Relaxed structures from a DFT study of interstitial O near the interface of Al2O3 on Al0.25Ga0.75N(0001)

They can include metastable forms and reference structures, such as a clean host or a free molecule. Learned potentials proposed many of the starting structures, and made any amorphous part.

A periodic cell (Al71Ga56H4N75O80, charge -1, net moment 1 μB), relaxed in r2SCAN:
286
Lattice="11.4785 0 0 -0.4415 11.47 0 -0.3357 -0.4538 23.5157" pbc="T T T"
N 5.569 3.182 0.013
N 0.79 10.08 0.032
N 8.702 2.395 0.125
N 2.519 4.002 0.111
N 10.938 4.807 0.087
N 7.835 5.496 0.062
N 0.34 1.681 0.166
N 4.704 6.291 0.197
N 6.913 8.59 0.181
N 3.947 9.323 0.242
N 6.532 0.155 0.292
N 1.73 7.084 0.271
N 10.033 7.848 0.316
N 9.098 10.915 0.305
Al 5.179 1.456 0.694
Ga 2.17 2.176 0.694
Ga 10.453 3.018 0.704
Ga 7.339 3.72 0.68
Ga 2.553 10.609 0.731
Ga 4.314 4.464 0.755
Ga 1.207 5.258 0.789
Ga 9.563 6.005 0.804
Ga 6.53 6.763 0.783
Al 3.48 7.574 0.845
Ga 10.942 11.324 0.767
Al 8.276 0.716 0.867
Ga 0.346 8.352 0.851
Ga 8.658 9.091 0.898
Al 5.657 9.834 0.859
N 5.188 1.397 2.621
N 10.478 2.993 2.642
N 8.236 0.68 2.744
N 2.14 2.162 2.666
N 7.382 3.73 2.675
N 4.307 4.491 2.712
N 1.226 5.308 2.742
N 6.511 6.798 2.735
N 3.388 7.558 2.731
N 5.647 9.892 2.742
N 2.537 10.647 2.676
N 10.931 11.344 2.696
N 9.6 6.018 2.756
N 0.383 8.307 2.79
N 8.711 9.088 2.812
Al 3.465 0.905 3.248
Ga 0.302 1.686 3.242
Al 6.5 0.182 3.333
Ga 8.719 2.476 3.342
Ga 5.627 3.191 3.312
Ga 2.537 3.983 3.307
Ga 10.937 4.746 3.368
Ga 7.822 5.502 3.359
Ga 4.74 6.284 3.358
Al 1.672 7.047 3.378
Ga 10.059 7.809 3.388
Ga 6.94 8.581 3.41
Ga 3.851 9.367 3.361
Ga 0.799 10.123 3.397
Ga 9.159 10.888 3.4
N 3.47 0.858 5.114
N 0.21 1.722 5.143
N 6.52 0.175 5.232
N 8.762 2.478 5.3
N 5.634 3.218 5.27
N 2.532 3.965 5.28
N 10.924 4.708 5.327
N 7.806 5.542 5.311
N 4.783 6.31 5.313
N 1.658 7.032 5.275
N 10.028 7.837 5.336
N 3.815 9.395 5.309
N 0.817 10.138 5.34
N 9.17 10.834 5.345
N 6.977 8.559 5.356
Ga 2.065 2.123 5.602
Ga 8.283 0.671 5.925
Ga 5.164 1.426 5.879
Al 10.497 2.95 5.914
Ga 7.405 3.728 5.921
Ga 4.308 4.499 5.901
Ga 9.604 6.022 5.928
Al 6.524 6.802 5.912
Ga 3.419 7.589 5.93
Ga 0.343 8.338 5.942
Al 8.727 9.087 5.939
Ga 5.614 9.868 5.92
Ga -0.074 -0.047 6
Ga 1.217 5.25 5.962
Al 2.525 10.68 5.967
O 1.748 1.221 7.139
N 5.12 1.445 7.835
N 10.54 2.873 7.829
N 4.298 4.522 7.841
N 6.549 6.798 7.798
N 8.734 9.066 7.833
N 8.262 0.696 7.884
N 7.444 3.682 7.875
N 1.263 5.262 7.934
N 9.631 5.986 7.87
N 3.44 7.605 7.886
N 0.336 8.311 7.891
N 5.582 9.864 7.87
N 2.587 10.543 7.872
N 11.325 -0.125 7.966
Ga 4.787 6.312 8.43
Ga 6.957 8.607 8.449
Ga 6.475 0.194 8.499
Ga 3.351 0.92 8.531
Al 0.426 1.637 8.495
Al 8.777 2.427 8.456
Ga 5.621 3.221 8.451
Ga 10.934 4.683 8.51
Ga 7.851 5.505 8.473
Ga 1.67 7.079 8.528
Ga 10.053 7.777 8.514
Al 3.863 9.353 8.503
Ga 0.792 10.094 8.549
Ga 9.147 10.853 8.531
Al 2.635 4.157 8.622
N 2.128 2.446 8.777
N 8.778 2.456 10.344
N 5.608 3.266 10.394
N 7.817 5.526 10.426
N 4.794 6.289 10.352
N 6.935 8.688 10.386
N 3.861 9.383 10.4
N 6.465 0.193 10.463
N 10.881 4.674 10.489
N 1.68 7.042 10.511
N 10.057 7.747 10.467
N 0.842 10.04 10.527
N 9.186 10.861 10.477
N 3.418 0.826 10.557
N 0.254 1.625 10.555
N 2.701 4.122 10.55
Ga 2.093 2.223 10.915
Ga 7.417 3.699 10.92
Ga 5.132 1.497 11.049
Al 4.435 4.589 11.05
Ga 1.211 5.226 10.968
Ga 6.52 6.865 10.973
Ga 3.495 7.579 10.999
Ga 8.739 9.093 11.012
Al 5.593 9.899 11.002
Ga 8.274 0.674 11.071
Al 10.462 2.895 11.053
Al 2.554 10.573 11.146
Ga -0.078 -0.185 11.203
Ga 9.544 5.993 11.182
Ga 0.33 8.269 11.164
H 8.271 0.713 12.607
O 6.591 7.338 12.745
O 5.333 9.891 12.747
O 7.37 3.384 12.769
O 4.81 4.788 12.798
O 1.073 4.971 12.79
O 3.857 7.449 12.809
O 9.054 8.966 12.839
O 4.791 2.032 12.876
O 10.413 2.962 12.892
O 1.909 2.394 12.974
O 9.001 6.118 13.022
O -0.259 10.717 13.017
O 2.578 10.738 12.952
O 0.22 7.883 13.074
Al 0.568 3.441 13.635
Al 5.727 3.401 13.642
Al 8.144 7.656 13.571
Al 5.307 8.275 13.71
Al 8.785 2.865 13.769
Al 3.98 6.013 13.847
Al 0.811 6.379 13.822
Al 4.164 10.717 13.848
Al 3.353 2.162 13.964
Al 10.562 9.204 13.951
Al 1.143 11.157 14.188
O 8.695 1.293 14.639
O -0.398 5.509 14.722
O 2.385 6.16 14.694
O 5.553 0.382 14.828
O 4.142 3.552 14.85
Al 9.31 5.731 14.811
O 6.943 8.563 14.775
O 5.092 6.769 14.949
O 4.228 9.289 14.883
O 3.11 0.702 15.002
O 9.527 7.634 15.02
O 0.442 0.825 15.053
O 6.696 2.916 15.108
O 9.044 3.97 15.081
O 9.473 10.201 15.132
O 0.748 9.669 15.151
Al 10.171 0.451 15.258
Al 7.047 1.085 15.442
O 0.802 3.377 15.393
O 7.51 5.851 15.546
Al 8 9.54 15.849
Al 6.495 7.238 16.029
Al 7.503 4.141 16.204
Al 4.506 0.753 16.354
Al -0.152 4.755 16.351
O 7.268 11.013 16.417
Al 2.323 6.33 16.465
Al 0.542 1.942 16.552
Al 4.353 3.864 16.59
Al 4.006 9.017 16.569
O 10.311 1.27 16.791
O 2.486 8.087 16.76
Al 0.978 9.128 16.793
O 9.709 5.713 16.883
Al 9.61 7.489 16.935
O 6.142 1.339 17.045
O 0.744 6.076 17.023
O 7.955 8.188 17.019
O 3.811 2.27 17.136
O 5.93 4.421 17.244
O 5.291 7.944 17.237
O 3.28 5.112 17.31
O 10.799 8.771 17.316
O 3.94 10.658 17.299
O -0.23 3.406 17.559
O 8.48 3.695 17.689
Al 7.156 0.29 17.936
O 1.5 1.33 17.993
Al 9.606 2.38 17.957
O 1.572 9.818 18.371
Al 9.063 5.247 18.581
O 8.478 1.109 18.656
Al 3.259 2.238 18.812
O 9.716 7.154 18.913
Al 5.059 7.578 18.955
Al 10.259 9.187 19.001
Al 1.507 -0.079 19.101
Al 5.88 4.547 19.062
O 5.892 10.702 19.086
O 2.093 3.591 19.212
Al 2.922 5.216 19.249
O 8.668 10.025 19.207
Al 4.076 10.574 19.21
O -0.642 10.911 19.184
Al 0.268 3.36 19.335
O 4.643 5.918 19.322
O 3.742 8.735 19.268
O 1.705 6.568 19.4
O 3.392 0.531 19.469
O 10.552 2.053 19.489
O 4.772 3.196 19.53
O 10.629 4.843 19.516
Al 1.952 8.371 19.53
Al 9.837 0.382 19.558
O 7.515 5.131 19.582
Al -0.17 6.577 19.685
Al 7.095 9.592 19.709
O 6.497 7.996 19.802
O 0.134 8.435 19.956
O 1.572 -0.34 21.013
O 6.692 1.987 21.193
O 0.533 3.52 21.215
O 3.037 5.029 21.177
O 3.982 10.534 21.184
O 9.273 0.521 21.281
O 2.053 8.598 21.347
O 3.387 2.201 21.421
Al 5.21 2.85 21.415
O 5.783 4.674 21.418
Al 3.174 0.375 21.538
O 8.916 3.763 21.461
Al 7.577 5.045 21.521
O 10.825 6.297 21.455
O 7.209 9.672 21.483
O 8.011 6.838 21.605
O 4.817 7.555 21.588
O 9.999 9.193 21.589
Al 0.468 9.512 21.61
Al 8.31 2.031 21.748
Al 2.224 3.552 21.748
Al 10.579 4.473 21.686
Al 4.458 5.81 21.846
Al 6.617 7.986 21.753
Al 3.673 8.924 21.899
Al 9.623 7.457 22.004
Al 8.723 10.387 22.007
H 0.003 1.203 22.659
H 6.235 -0.334 22.783
H 1.358 6.659 22.766
N 3.15 0.426 23.513

A periodic cell (Al71Ga56H4N75O80, charge -1, net moment 1 μB), relaxed in r2SCAN:
286
Lattice="11.4785 0 0 -0.4415 11.47 0 -0.3357 -0.4538 23.5157" pbc="T T T"
N 5.571 3.178 0.011
N 0.793 10.075 0.031
N 8.704 2.391 0.122
N 2.522 3.997 0.107
N 10.942 4.803 0.086
N 7.838 5.491 0.059
N 0.342 1.676 0.159
N 4.708 6.284 0.195
N 6.917 8.585 0.177
N 3.95 9.318 0.241
N 6.535 0.151 0.286
N 1.733 7.076 0.267
N 10.036 7.843 0.312
N 9.1 10.911 0.301
Al 5.182 1.452 0.69
Ga 2.171 2.172 0.687
Ga 10.455 3.014 0.701
Ga 7.341 3.715 0.678
Ga 2.557 10.604 0.73
Ga 4.314 4.458 0.757
Ga 1.211 5.25 0.792
Ga 9.566 6 0.802
Ga 6.533 6.758 0.781
Al 3.483 7.565 0.84
Ga 0.35 8.344 0.845
Ga 10.944 11.321 0.761
Al 8.278 0.711 0.863
Ga 8.662 9.086 0.894
Al 5.663 9.829 0.852
N 5.191 1.392 2.617
N 10.48 2.988 2.639
N 8.237 0.676 2.74
N 2.14 2.156 2.655
N 7.384 3.725 2.672
N 4.304 4.481 2.716
N 1.232 5.297 2.745
N 6.512 6.791 2.733
N 3.391 7.547 2.724
N 5.655 9.887 2.735
N 2.542 10.642 2.679
N 10.931 11.34 2.69
N 9.603 6.012 2.753
N 0.388 8.296 2.784
N 8.716 9.082 2.808
Al 3.465 0.907 3.239
Ga 0.306 1.682 3.237
Al 6.501 0.178 3.329
Ga 8.722 2.471 3.339
Ga 5.63 3.186 3.311
Ga 2.537 3.966 3.322
Ga 3.861 9.355 3.344
Ga 10.94 4.74 3.367
Ga 7.826 5.496 3.356
Ga 4.742 6.274 3.357
Al 1.676 7.037 3.376
Ga 10.062 7.802 3.384
Ga 6.944 8.575 3.406
Ga 0.798 10.114 3.383
Ga 9.16 10.884 3.393
N 3.448 0.924 5.104
N 0.248 1.729 5.138
N 6.515 0.174 5.229
N 8.77 2.474 5.296
N 5.642 3.216 5.269
N 2.518 3.899 5.3
N 10.927 4.703 5.325
N 7.811 5.537 5.308
N 4.784 6.29 5.312
N 1.664 7.017 5.274
N 10.03 7.829 5.332
N 3.856 9.356 5.286
N 0.781 10.121 5.321
N 9.168 10.834 5.339
N 6.986 8.551 5.353
Al 2.048 2.09 5.616
Ga 8.281 0.672 5.921
Ga 5.159 1.429 5.877
Al 10.51 2.942 5.906
Ga 7.411 3.725 5.919
Ga 4.296 4.478 5.899
Ga 9.609 6.015 5.925
Al 6.526 6.794 5.908
Ga 3.425 7.571 5.927
Ga 0.343 8.323 5.94
Al 8.734 9.083 5.934
Ga 5.63 9.862 5.916
Ga -0.079 -0.042 5.986
Ga 1.228 5.227 5.959
Ga 2.538 10.675 5.957
O 1.75 1.317 7.122
N 5.126 1.448 7.834
N 10.547 2.877 7.825
N 4.301 4.524 7.842
N 6.554 6.801 7.795
N 8.742 9.071 7.829
N 8.269 0.699 7.88
N 7.451 3.684 7.872
N 1.27 5.261 7.935
N 9.637 5.989 7.868
N 3.443 7.614 7.883
N 0.342 8.316 7.889
N 5.586 9.868 7.867
N 2.584 10.57 7.911
N 11.34 -0.111 7.953
Ga 4.792 6.316 8.427
Ga 6.964 8.611 8.445
Ga 6.482 0.197 8.497
Ga 3.363 0.938 8.546
Al 0.443 1.65 8.486
Al 8.786 2.431 8.452
Ga 5.628 3.226 8.45
Ga 10.94 4.686 8.508
Ga 7.856 5.508 8.47
Ga 1.674 7.081 8.526
Ga 10.058 7.779 8.511
Al 3.868 9.36 8.506
Ga 9.16 10.861 8.523
Al 2.643 4.162 8.633
Ga 0.788 10.099 8.553
N 2.146 2.45 8.804
N 8.785 2.459 10.341
N 4.8 6.294 10.349
N 5.614 3.269 10.393
N 7.823 5.529 10.424
N 6.942 8.692 10.383
N 3.866 9.387 10.401
N 6.473 0.196 10.463
N 10.887 4.678 10.487
N 1.685 7.047 10.51
N 10.063 7.749 10.465
N 0.845 10.045 10.528
N 9.196 10.865 10.469
N 3.427 0.831 10.571
N 0.262 1.629 10.557
N 2.709 4.132 10.562
Ga 2.099 2.229 10.928
Ga 7.424 3.702 10.918
Ga 1.215 5.231 10.969
Ga 6.527 6.869 10.969
Ga 3.5 7.581 10.998
Ga 8.746 9.098 11.008
Al 5.599 9.903 11.002
Ga 8.284 0.676 11.066
Ga 5.142 1.502 11.055
Al 10.468 2.898 11.052
Al 4.444 4.595 11.052
Al 2.559 10.576 11.149
Ga -0.072 -0.178 11.204
Ga 9.55 5.996 11.18
Ga 0.334 8.273 11.164
H 8.289 0.715 12.602
O 6.597 7.341 12.741
O 5.338 9.892 12.747
O 7.377 3.386 12.768
O 4.821 4.793 12.799
O 1.074 4.976 12.791
O 3.861 7.449 12.808
O 9.059 8.969 12.836
O 4.798 2.037 12.88
O 10.418 2.965 12.892
O 1.915 2.4 12.979
O 9.005 6.121 13.02
O -0.255 10.722 13.018
O 2.581 10.737 12.954
O 0.224 7.887 13.073
Al 0.571 3.446 13.636
Al 5.735 3.406 13.642
Al 8.15 7.659 13.568
Al 5.312 8.275 13.709
Al 8.791 2.866 13.767
Al 3.984 6.013 13.848
Al 0.814 6.382 13.823
Al 4.169 10.716 13.848
Al 10.566 9.208 13.949
Al 3.36 2.166 13.967
Al 1.148 11.159 14.189
O 8.699 1.294 14.638
O -0.394 5.511 14.722
O 2.389 6.162 14.694
O 5.557 0.382 14.828
O 4.146 3.559 14.85
Al 9.313 5.732 14.809
O 6.948 8.563 14.773
O 5.097 6.77 14.947
O 4.232 9.288 14.882
O 3.113 0.705 15.002
O 9.529 7.635 15.018
O 0.446 0.826 15.053
O 6.699 2.917 15.109
O 9.048 3.97 15.08
O 9.477 10.202 15.131
O 0.752 9.671 15.151
Al 10.175 0.451 15.256
Al 7.05 1.085 15.441
O 0.804 3.379 15.394
O 7.513 5.851 15.545
Al 8.004 9.541 15.847
Al 6.499 7.238 16.027
Al 7.507 4.141 16.203
Al 4.51 0.753 16.354
Al -0.15 4.755 16.352
O 7.272 11.013 16.415
Al 2.326 6.33 16.465
Al 0.545 1.942 16.552
Al 4.358 3.864 16.591
Al 4.009 9.016 16.568
O 10.314 1.269 16.791
O 2.489 8.086 16.759
Al 0.981 9.128 16.792
O 9.712 5.713 16.883
Al 9.613 7.489 16.934
O 6.145 1.338 17.045
O 0.747 6.076 17.024
O 7.958 8.188 17.018
O 3.815 2.27 17.134
O 5.934 4.421 17.245
O 5.295 7.943 17.236
O 3.283 5.112 17.31
O 10.802 8.77 17.314
O 3.944 10.657 17.298
O -0.227 3.405 17.558
O 8.484 3.694 17.688
Al 7.159 0.289 17.935
O 1.504 1.328 17.992
Al 9.61 2.378 17.956
O 1.575 9.817 18.37
Al 9.066 5.246 18.581
O 8.481 1.107 18.655
Al 3.261 2.236 18.81
O 9.72 7.154 18.912
Al 5.062 7.575 18.953
Al 10.262 9.184 19
Al 1.51 -0.081 19.1
Al 5.884 4.545 19.063
O 5.895 10.699 19.084
O 2.096 3.59 19.21
Al 2.926 5.214 19.249
O 8.671 10.023 19.205
Al 4.079 10.572 19.208
O -0.639 10.909 19.183
Al 0.271 3.358 19.334
O 4.646 5.916 19.321
O 3.745 8.733 19.265
O 1.709 6.566 19.399
O 3.395 0.529 19.467
O 10.555 2.051 19.487
O 4.774 3.193 19.529
O 10.632 4.842 19.513
Al 1.956 8.369 19.528
Al 9.84 0.38 19.556
O 7.519 5.128 19.582
Al -0.166 6.575 19.683
Al 7.099 9.588 19.706
O 6.5 7.992 19.799
O 0.138 8.433 19.955
O 1.575 -0.343 21.012
O 6.695 1.984 21.19
O 0.537 3.518 21.213
O 3.041 5.026 21.175
O 3.985 10.531 21.182
O 9.276 0.518 21.278
O 2.057 8.595 21.345
O 3.39 2.198 21.419
Al 5.212 2.847 21.413
O 5.787 4.67 21.414
Al 3.177 0.371 21.536
O 8.92 3.76 21.459
Al 7.581 5.041 21.519
O 10.829 6.294 21.453
O 7.212 9.668 21.479
O 8.015 6.834 21.602
O 4.82 7.551 21.586
O 10.003 9.19 21.586
Al 0.472 9.509 21.609
Al 8.313 2.028 21.745
Al 2.227 3.549 21.745
Al 10.583 4.47 21.686
Al 6.621 7.981 21.75
Al 4.462 5.806 21.844
Al 3.677 8.921 21.897
Al 9.626 7.454 22
Al 8.726 10.383 22.003
H 0.002 1.201 22.652
H 6.237 -0.336 22.777
H 1.36 6.645 22.762
N 3.153 0.422 23.51

A periodic cell (Al71Ga56H4N75O80), relaxed in r2SCAN:
286
Lattice="11.4785 0 0 -0.4415 11.47 0 -0.3357 -0.4538 23.5157" pbc="T T T"
N 3.487 0.877 0.006
N 5.574 3.172 0.018
N 0.797 10.075 0.04
N 8.705 2.389 0.128
N 2.523 3.996 0.114
N 10.938 4.799 0.087
N 7.837 5.489 0.062
N 0.344 1.675 0.171
N 4.709 6.286 0.192
N 6.916 8.585 0.181
N 3.946 9.319 0.248
N 6.532 0.153 0.298
N 1.732 7.077 0.264
N 10.035 7.839 0.321
N 9.098 10.91 0.309
Al 5.177 1.451 0.702
Ga 2.173 2.172 0.695
Ga 10.454 3.011 0.703
Ga 7.342 3.713 0.678
Ga 4.323 4.46 0.746
Ga 2.558 10.607 0.739
Ga 1.206 5.254 0.779
Ga 9.565 5.996 0.803
Ga 6.534 6.757 0.777
Al 3.482 7.564 0.837
Ga 0.349 8.342 0.844
Ga 10.943 11.317 0.76
Al 8.276 0.712 0.866
Ga 8.66 9.084 0.895
Al 5.662 9.829 0.853
N 5.18 1.389 2.641
N 10.481 2.982 2.647
N 8.234 0.675 2.747
N 2.139 2.161 2.681
N 7.387 3.721 2.678
N 4.321 4.486 2.703
N 1.224 5.306 2.733
N 6.517 6.791 2.734
N 3.391 7.546 2.725
N 5.656 9.886 2.739
N 2.543 10.649 2.7
N 10.929 11.334 2.692
N 9.605 6.006 2.758
N 0.388 8.296 2.786
N 8.716 9.079 2.811
Ga 0.297 1.672 3.231
Al 6.499 0.176 3.332
Al 3.458 0.911 3.267
Ga 8.723 2.47 3.344
Ga 5.633 3.186 3.312
Ga 2.548 3.999 3.28
Ga 4.749 6.276 3.349
Ga 3.865 9.352 3.336
Ga 10.942 4.735 3.368
Ga 7.827 5.494 3.355
Al 1.675 7.038 3.372
Ga 10.063 7.797 3.38
Ga 6.945 8.571 3.404
Ga 0.795 10.108 3.377
Ga 9.154 10.879 3.384
N 0.256 1.698 5.143
N 6.508 0.175 5.237
N 3.408 0.947 5.173
N 2.542 3.952 5.241
N 8.777 2.47 5.306
N 5.644 3.21 5.274
N 10.933 4.686 5.334
N 7.813 5.534 5.311
N 4.791 6.297 5.309
N 1.662 7.017 5.275
N 10.032 7.823 5.333
N 3.86 9.357 5.285
N 0.779 10.115 5.323
N 9.16 10.829 5.338
N 6.988 8.551 5.356
Al 2.042 2.176 5.521
Ga 8.279 0.674 5.921
Ga 5.165 1.432 5.896
Al 10.516 2.929 5.932
Ga 7.415 3.724 5.919
Ga 4.308 4.488 5.885
Ga 1.231 5.223 5.949
Ga 9.611 6.008 5.921
Al 6.53 6.794 5.908
Ga 3.427 7.566 5.917
Ga 0.342 8.314 5.938
Al 8.734 9.076 5.93
Ga 5.637 9.861 5.916
Ga 2.543 10.654 5.93
Ga 11.377 -0.064 5.951
O 1.507 2.023 7.168
N 4.289 4.507 7.834
N 6.547 6.803 7.797
N 8.755 9.084 7.827
N -0.075 -0.07 7.928
N 8.292 0.697 7.885
N 5.182 1.435 7.854
N 10.482 2.894 7.867
N 7.438 3.693 7.876
N 1.271 5.209 7.935
N 9.632 5.999 7.866
N 3.436 7.619 7.873
N 0.355 8.313 7.89
N 5.586 9.868 7.869
N 2.573 10.62 7.889
N 2.201 2.265 8.44
Ga 4.779 6.308 8.42
Ga 6.969 8.611 8.445
Ga 6.523 0.182 8.509
Al 8.747 2.442 8.473
Ga 5.633 3.23 8.454
Ga 10.916 4.697 8.514
Ga 7.851 5.514 8.472
Ga 1.679 7.052 8.515
Ga 10.063 7.783 8.51
Al 3.863 9.364 8.49
Ga 9.193 10.868 8.508
Ga 3.502 0.864 8.643
Al 0.314 1.672 8.574
Al 2.634 4.069 8.597
Ga 0.797 10.097 8.558
N 4.782 6.278 10.342
N 8.776 2.459 10.362
N 5.611 3.265 10.396
N 7.82 5.53 10.424
N 6.942 8.691 10.381
N 3.86 9.402 10.388
N 6.472 0.197 10.477
N 2.685 4.019 10.489
N 10.885 4.684 10.492
N 1.694 7.028 10.493
N 10.067 7.751 10.461
N 0.852 10.044 10.526
N 9.213 10.869 10.456
N 3.412 0.865 10.593
N 0.277 1.659 10.553
Ga 7.415 3.711 10.933
Ga 1.232 5.207 10.934
Al 4.415 4.571 11.033
Ga 6.515 6.862 10.968
Ga 3.5 7.585 10.99
Ga 8.751 9.097 11.009
Al 5.601 9.9 11.004
Ga 8.29 0.673 11.078
Ga 5.158 1.512 11.091
Ga 2.082 2.221 11.072
Al 10.454 2.92 11.074
Ga -0.068 -0.189 11.214
Ga 9.547 6.001 11.184
Ga 0.34 8.255 11.159
Al 2.558 10.575 11.162
H 8.319 0.68 12.613
O 6.603 7.337 12.735
O 5.338 9.894 12.745
O 7.351 3.369 12.772
O 4.784 4.781 12.78
O 1.147 4.993 12.757
O 3.871 7.461 12.796
O 9.07 8.955 12.833
O 4.76 2.041 12.893
O 10.408 2.981 12.899
O 1.88 2.425 13.01
O 9.008 6.103 13.018
O -0.248 10.72 13.015
O 2.586 10.747 12.957
O 0.233 7.875 13.063
Al 8.16 7.642 13.568
Al 5.71 3.406 13.656
Al 0.525 3.546 13.684
Al 5.324 8.275 13.71
Al 8.77 2.851 13.772
Al 3.987 6.021 13.833
Al 0.83 6.378 13.813
Al 4.174 10.715 13.855
Al 3.328 2.181 14.008
Al 10.573 9.191 13.961
Al 1.144 11.154 14.207
O 8.689 1.278 14.638
O -0.37 5.373 14.635
O 2.401 6.171 14.681
O 5.548 0.388 14.832
Al 9.33 5.702 14.809
O 6.966 8.554 14.767
O 4.141 3.571 14.859
O 5.107 6.766 14.936
O 4.248 9.287 14.884
O 3.099 0.705 15.017
O 9.592 7.6 15.001
O 0.44 0.805 15.072
O 6.689 2.912 15.111
O 9.034 3.949 15.081
O 0.75 9.65 15.142
O 9.474 10.19 15.132
Al 10.168 0.442 15.271
O 0.857 3.358 15.42
Al 7.044 1.082 15.451
O 7.524 5.846 15.535
Al 8.001 9.541 15.856
Al 6.511 7.229 16.025
Al 7.501 4.137 16.204
Al -0.125 4.742 16.349
Al 4.508 0.754 16.366
Al 2.345 6.348 16.45
O 7.266 11.009 16.424
Al 0.552 1.929 16.564
Al 4.351 3.872 16.603
Al 4.027 9.022 16.573
O 10.309 1.276 16.795
O 9.737 5.694 16.845
O 2.509 8.097 16.756
Al 0.988 9.117 16.79
O 0.734 6.133 16.921
Al 9.643 7.475 16.92
O 7.982 8.169 16.997
O 6.144 1.339 17.052
O 3.813 2.273 17.137
O 5.931 4.429 17.245
O 5.309 7.94 17.234
O 3.268 5.118 17.311
O 10.806 8.776 17.311
O 3.947 10.659 17.304
O -0.217 3.408 17.563
O 8.484 3.7 17.687
Al 7.156 0.29 17.946
O 1.508 1.325 18.004
Al 9.606 2.382 17.963
O 1.572 9.811 18.371
Al 9.072 5.248 18.572
O 8.48 1.109 18.662
Al 3.26 2.233 18.816
O 9.724 7.127 18.884
Al 5.065 7.574 18.953
Al 10.267 9.197 18.988
Al 1.514 -0.085 19.107
Al 5.885 4.545 19.068
O 5.895 10.698 19.092
O 2.097 3.589 19.216
O 8.672 10.018 19.205
Al 4.08 10.569 19.218
O -0.638 10.914 19.185
Al 0.273 3.354 19.341
Al 2.92 5.216 19.251
O 4.642 5.916 19.324
O 3.744 8.728 19.265
O 1.689 6.561 19.37
O 3.397 0.525 19.475
O 10.554 2.053 19.49
O 4.776 3.191 19.53
O 10.635 4.838 19.515
Al 1.95 8.364 19.525
Al 9.841 0.383 19.562
O 7.522 5.13 19.58
Al -0.177 6.574 19.694
Al 7.1 9.589 19.713
O 6.501 7.993 19.802
O 0.126 8.43 19.955
O 1.576 -0.349 21.018
O 6.694 1.975 21.195
O 0.536 3.514 21.219
O 3.032 5.033 21.177
O 3.981 10.526 21.191
O 9.279 0.517 21.284
O 2.051 8.583 21.343
O 3.391 2.197 21.425
Al 5.214 2.842 21.411
O 5.786 4.667 21.413
Al 3.176 0.37 21.541
O 8.917 3.756 21.46
Al 7.581 5.04 21.515
O 10.821 6.292 21.458
O 7.213 9.668 21.486
O 8.013 6.834 21.606
O 4.819 7.553 21.589
O 10.004 9.189 21.602
Al 0.469 9.505 21.613
Al 8.312 2.025 21.748
Al 2.227 3.549 21.747
Al 10.578 4.465 21.684
Al 4.462 5.807 21.838
Al 6.619 7.982 21.751
Al 3.67 8.916 21.9
Al 9.622 7.453 22.01
Al 8.727 10.383 22.01
H 0.01 1.202 22.665
H 6.23 -0.328 22.788
H 1.363 6.654 22.759
